When gaseous Ni(EtCp)(OH) (name: (ethylcyclopentadienyl)(hydroxo)nickel) is calculated with ωB97X-D3(BJ), the Hirshfeld charge q(Ni) is 0.30 e, the Hirshfeld charge on the EtCp ligand is -0.03 e, the Hirshfeld (stockholder) charge of coordinated OH is -0.27 e, the integrated spin density on the Ni atom (Hirshfeld partitioning) is 1.48, the Hirshfeld spin population on the ethylcyclopentadienyl ligand is 0.32 and the Hirshfeld spin population of the OH ligand is 0.20.
When gaseous Ni(PF3)4 (name: tetrakis(trifluorophosphine)nickel) is calculated with ωB97X-D3(BJ), the Hirshfeld charge q(Ni) is -0.26 e and the Hirshfeld charge on each trifluorophosphine ligand is 0.06 e.
When gaseous Ni(dmamp)⁺ (triplet, cation of: (1-dimethylamino-2-methyl-2-propoxo)nickel) is calculated with ωB97X-D3(BJ), the Hirshfeld charge q(Ni) is 0.60 e, the Hirshfeld charge on the 1-dimethylamino-2-methyl-2-propoxo ligand is 0.39 e, the integrated spin density on the Ni atom (Hirshfeld partitioning) is 1.49 and the Hirshfeld spin population on the 1-dimethylamino-2-methyl-2-propoxo ligand is 0.51.
We ran ωB97X-D3(BJ) on gaseous NiHCl⁻ (doublet, anion of: chlorohydridonickel) and found that its Hirshfeld charge q(Ni) is -0.24 e, its Hirshfeld charge q(H) is -0.24 e, its Hirshfeld charge q(Cl) is -0.51 e, its integrated spin density on the Ni atom (Hirshfeld partitioning) is 1.01, its integrated spin density on the H atom (Hirshfeld partitioning) is -0.01 and its integrated spin density on the Cl atom (Hirshfeld partitioning) is 0.00.
We ran ωB97X-D3(BJ) on gaseous NiCl(NH2)⁺ (doublet, cation of: amidochloronickel) (remark: a ground state's spin is unsure) and found that its Hirshfeld charge q(Ni) is 0.63 e, its Hirshfeld charge q(Cl) is -0.03 e, its stockholder (Hirshfeld) charge on the amido ligand is 0.41 e, its integrated spin density on the Ni atom (Hirshfeld partitioning) is 1.59, its integrated spin density on the Cl atom (Hirshfeld partitioning) is 0.30 and its Hirshfeld-integrated spin density on the amide (NH2) ligand is -0.89.
We ran ωB97X-D3(BJ) on gaseous Ni(OMe) (name: methoxonickel) and found that its Hirshfeld charge q(Ni) is 0.30 e, its Hirshfeld charge on the methoxy ligand is -0.30 e, its integrated spin density on the Ni atom (Hirshfeld partitioning) is 0.89 and its methoxido ligand spin population from Hirshfeld analysis is 0.11.
When gaseous Ni(CO)3(thf)⁺ (doublet, cation of: tricarbonyl(tetrahydrofuran)nickel) is calculated with ωB97X-D3(BJ), the Hirshfeld charge q(Ni) is 0.15 e, the Hirshfeld charge per carbonyl ligand is 0.17 e, the Hirshfeld charge on the tetrahydrofuran ligand is 0.32 e, the integrated spin density on the Ni atom (Hirshfeld partitioning) is 0.92, the Hirshfeld spin population on each CO ligand is 0.00 and the Hirshfeld spin population on the tetrahydrofuran ligand is 0.04.
When gaseous NiBr⁺ (triplet, cation of: nickel monobromide) is calculated with ωB97X-D3(BJ) (remark: a ground state's spin is unsure), the Hirshfeld charge q(Ni) is 0.81 e, the Hirshfeld charge q(Br) is 0.19 e, the integrated spin density on the Ni atom (Hirshfeld partitioning) is 1.46 and the integrated spin density on the Br atom (Hirshfeld partitioning) is 0.54.